Computed values

When the (112̄0) face of trigonal AlYMgGe₂ [P3m1, #156] (film 4.2 angstroms in thickness) is calculated with r2SCAN, the electron affinity is 3.46 eV.
We ran SevenNet-0 (machine-learned potential) on a germanium-for-gallium substitution (site 4 of 4) in triclinic ordered Ga₀.₇Al₀.₃ [P1̄, #2] (substituted fraction x = 1/28) and found that its substitution energy is 0.25 eV.
When a neutral mercury vacancy in tetragonal HgCu₂SiSe₄ [I4̄2m, #121] (32 atoms per supercell) is calculated with PBEsol, the calculated gap between filled and empty levels is 0.000 eV and the calculated widest gap near the Fermi level is 0.340 eV.
When ZrTa2N [P4/nmm] is calculated with SG4, the density of states within about 0.4 eV of the Fermi level is 0.639 states/eV per atom.
We ran PBEsol on orthorhombic Sc₃Ca₂Li₃ [Amm2, #38] and found that its density of states within about 0.4 eV of the Fermi level is 1.357 states/eV per atom and its highest zone-centre vibration of the computed cell is 320.5 cm⁻¹.
When the (101̄0) face of trigonal Sn₂PdCo [P3̄m1, #164] (film 6.8 angstroms in thickness) is calculated with r2SCAN, the density of states within about 0.2 eV of the Fermi level is 0.625 states/eV per atom.
We ran MACE-MPA-0 (machine-learned potential) on cubic CoCr₂Ge [F4̄3m, #216] and found that its volume is 11.8 Å³ per atom.
We ran r2SCAN on H substituting for N (site 6 of 6) in HfZr4NbN6 [P3m1] (1 in 18) and found that its substitution energy is 1.92 eV.
When a tantalum-for-scandium substitution (site 3 of 3) in tetragonal Cu₄Sc₃Y [P4/mmm, #123] (substituted fraction x = 1/12) is calculated with HSE06 (remark: doubtful: the average over energy may be far from the value at the Fermi level itself, and can even change the other way), the density of states within about 0.4 eV of the Fermi level is 0.553 states/eV per atom.
When a selenium-for-phosphorus substitution (site 5 of 7) in rhombohedral Al₅Ga₂P₇ [R3m, #160] (substituted fraction x = 1/21) is calculated with r2SCAN (remark: doubtful), the net spin moment of the cell is 0.213 μB and the largest spin moment on one atom is 0.006 μB.
When the (010) face of monoclinic AlCoLa [P2₁/c, #14] (film 8.8 angstroms in thickness) is calculated with PBEsol, the work function is 3.32 eV.
When orthorhombic ordered K₀.₂Na₀.₈I [Immm, #71] is calculated with PBEsol, the lowest optical phonon at the zone centre (negative if imaginary) is 31.37 cm⁻¹.
When monoclinic Ba₂SiSSe₃ [P2₁/m, #11] is calculated with TASK, the calculated widest gap near the Fermi level is 3.891 eV and the calculated gap between filled and empty levels is 3.891 eV.
When a gallium-for-iron substitution in rhombohedral FeBa₃O₄ [R3̄c, #167] (substituted fraction x = 1/4) is calculated with HSE06 (remark: doubtful), the net spin moment of the cell is 13 μB.
When SnGe7Si4 [Pm] is calculated with AM05, the formation energy is 0.05 eV per atom.
When the (110) surface of Mg4Ag5Sn [P4/mmm] (9.6 Å film) is calculated with r2SCAN, the work function is 4.10 eV.